Calculated properties

[r2SCAN+D3(BJ)] RbNaZnO2 (C2/c): static k value = 10.3
[r2SCAN+rVV10] TiAl3-type Pd3In (I4/mmm, No. 139): atomic volume = 15.9 Å^3/atom
[DFT-r2SCAN] Sc2Se3 (scandium(III) selenide) (C2/m, No. 12): atomic volume = 24.2 Å^3/atom
[PET-OMAD-S (machine-learned potential)] Hf3Bi (Pm-3n, No. 223): vL (polycrystal) = 3.252 km/s, transverse sound velocity vt of the polycrystalline aggregate = 1.495 km/s, elastic-constant Debye temperature TD = 179.8 K
[SevenNet-0 (machine-learned potential)] PdAg2 (P-3m1, No. 164): ΔEf = -0.02 eV per atom
[r2SCAN+D3(BJ)] AlClBrI (P21/m): ΔEf = -1.27 eV per atom
[OFR2] quaternary Heusler CrFeCoGa (F-43m, No. 216) (remark: doubtful: the cells may be in different spin or electronic states, so their differences needn't come from the stated change): DOS within ~0.2 eV of EF = 0.927 states/eV per atom, mean Fermi velocity ⟨vF⟩ = 2.240 10⁵ m/s, spin polarisation of the electronic states near the Fermi level = -35.34 %, highest spin magnetic moment among all atomic sites = 2.881 μ_B
[LDA (VWN)] MgAgAl (Cmcm, No. 63): calculated VBM–CBM gap = 0.00 eV
[rMS-RPBEl] Cu3Au-type Pt3Sn, -0.5% biaxial strain in the (111) plane: DOS within ~0.2 eV of EF = 0.309 states/eV per atom, mean Fermi velocity ⟨vF⟩ = 3.231 10⁵ m/s, energy difference ΔE with respect to the unstrained lattice = 0.949 meV atom⁻¹, average in-plane stress (tensile positive) = -1.773 GPa
[DFT-HSE06] CdHg3Te4 (I-42m), at 1 GPa: calculated VBM–CBM gap = 0.37 eV
[DFT-r2SCAN] SnPb3STeSe2 (Pmm2, No. 25), -1% uniaxial strain along [100]: min. optical phonon freq. at Γ (imag. as negative) = -31.01 cm⁻¹
[PBEsol+DMFT] ScCo4Zn (F-43m): maximum PM-phase persistent d-shell moment = 0.551 μ_B, largest instantaneous d-shell moment m_inst = 1.509 μ_B, mass enhancement m*/m = 1.949